Computed values

compound & space group & system & method & result \\
\hline
pseudocubic Si$_{3}$P$_{4}$ & P$\bar{4}$3m, No. 215 & temperature: 600 K & DFT-r2SCAN & cubic forces at classical thermal displacements percent of harmonic 22; four phonon percent of heat carrying phonons scattering 9; tunnelling percent of conductivity 1 \\
NiMoO4 & Cmcm & - & r2SCAN+U & isochoric specific heat at 298 K 0.507 J/(g K) \\